Q: What does TASK on r2SCAN geometries give for Ti-doped 4H-SiC (P6₃mc, 1.3×10²¹ cm⁻³, 2.78% of C sites substituted) (periodic array of neutral dopants, site beside 4 Si (quasi-cubic), at the undoped r2SCAN lattice, site symmetry m, no spin-orbit coupling) (remark: not checked against measurements)?
A: The calculated mean energy of the second-lowest Ti d level in the gap (above the valence band edge) is 2.05 eV, the calculated bottom of the second-lowest Ti d level in the gap (above the valence band edge) is 1.84 eV, the calculated top of the second-lowest Ti d level in the gap (above the valence band edge) is 2.16 eV, the filling of the second-lowest Ti d level in the gap is 100 % and the share on Ti of the second-lowest Ti d level in the gap is 48 %.